DFT results

Compound & Space group & Case & Functional & Result \\
\hline
pyrochlore Y$_{2}$Mo$_{2}$O$_{7}$ & - & lutetium substituting for yttrium, substituted fraction x = 1/8 & DFT-r2SCAN & cell parameter a 10.26 Å; average distance from the dopant site to its 8 nearest neighbors 2.382 Å; change in average atomic volume -0.341 % \\
ZrPd$_{3}$Ge$_{2}$ & Pmc2$_{1}$, #26 & hafnium substituting for zirconium, substituted fraction x = 1/4 & DFT-r2SCAN & cell parameter a 3.713 Å; unit cell dimension b 7.828 Å; c 6.784 Å; average distance from the dopant site to its 13 nearest neighbors 2.967 Å; change in average atomic volume -0.244 % \\